Simulation summary

A (100)-oriented surface of monoclinic ordered Cs0.5Rb0.5SbS2 (C2) (19.7 Å thick layer) was studied in hybrid DFT (HSE06), where its average nearest-neighbor distance equals 2.651 angstrom, its z$_{max}$ − z$_{min}$ of the slab's atomic positions equals 18.68 angstrom and its minimum atomic pair distance r$_{min}$ equals 2.395 angstrom.